Simulation summary

We ran HSE06 + SOC on In0.25Ga0.75As0.5625P0.4375/Ga0.8125Al0.1875As, pseudomorphic on GaAs(001) and found that its electron barrier from the first layer into the second is 0.109 eV, its hole barrier from the first layer into the second is -0.0456 eV, its calculated first layer's gap is 1.47 eV and its calculated second layer's gap is 1.53 eV. We ran HSE06 + SOC on In0.375Al0.625As0.375P0.625/AlP0.5As0.5, pseudomorphic on GaAs(110) and found that its electron barrier from the first layer into the second is -0.152 eV, its hole barrier from the first layer into the second is 0.172 eV, its calculated first layer's gap is 1.98 eV and its calculated second layer's gap is 2.00 eV.